compound & system & functional & remark & mean optical dielectric constant \\
\hline
polar orthorhombic (Pca21) ZrO2 with Al on 3.12% of the cation sites and H on 1.56% of the anion sites & stress-free, one quasi-random Zr31AlO63H cell & DFT (r2SCAN) & not checked against measurements & 5.01 \\
monoclinic Hf0.5Zr0.5O2, space group P21/c, with Sr on 6.25% and Nb on 12.5% of cation sites & stress-free, Hf13Zr13Nb4Sr2O64 SQS supercell, one configuration & r2SCAN+rVV10 & not checked against measurements & 4.88 \\
monoclinic HfO2, space group P21/c, with Si on 6.25% and Ti on 6.25% of cation sites & stress-free, Hf28Si2Ti2O64 SQS supercell, one configuration & DFT (r2SCAN) & not checked against measurements; a more distorted form of the stress-free monoclinic phase is lower & 4.60 \\
polar Pca2₁ phase of HfO2 with 6.25 cat.% Sc and 3.12 cat.% Mo & stress-free, Hf29Sc2MoO64 SQS supercell, one configuration & r2SCAN+rVV10 & not checked against measurements & 4.87 \\
polar orthorhombic (Pca21) Hf0.75Zr0.25O2 with Gd on 6.25% of the cation sites and compensating vacancies on 1.56% of the O sites & stress-free, Hf23Zr7Gd2O63 SQS supercell, one configuration & DFT (r2SCAN) & not checked against measurements & 4.73 \\
polar orthorhombic (Pca21) HfO2 with Tb on 6.25% of the cation sites and compensating vacancies on 1.56% of the O sites & stress-free, Hf30Tb2O63 SQS supercell, one configuration & DFT (PBEsol) & not checked against measurements & 5.08 \\
(Mg, Nb)-codoped t-ZrO2 (P42/nmc) with dopants on 6.25% and 12.5% of cation sites, respectively & stress-free, Zr26Nb4Mg2O64 SQS supercell, one configuration & hybrid DFT (HSE06) & not checked against measurements; the tetragonal cell is distorted, and is tetragonal only on average & 4.68 \\